Within r2SCAN, a (001)-oriented surface of ZrNbC$_2$ in I4$_1$/amd is found to have a work function of 3.47 eV.
A (111)-oriented surface of Ir$_2$Ga in P2/m was studied in r2SCAN, where its work function equals 5.09 eV.